{"formula": "rhombohedral LaAgAl₄Ge₂", "sg": "R3̄m", "case": "neutral Ge-on-Al antisite defect (4-fold site), 32-atom supercell, elemental reference states", "xc": "PBEsol", "formation enthalpy [eV]": 0.83}